First-principles data

With DFT (r2SCAN), we obtain for TmCuIn (P-62m) an average Bader volume of Tm of 16.5 Å3, an average Bader volume of Cu of 19.8 Å3 and an average Bader volume of In of 23.9 Å3. Calculations on Y6AlSi2 (Immm) with DFT (r2SCAN) yield an average Bader volume of Y of 21.9 Å3, an average Bader volume of Al of 42.9 Å3 and an average Bader volume of Si of 30.2 Å3.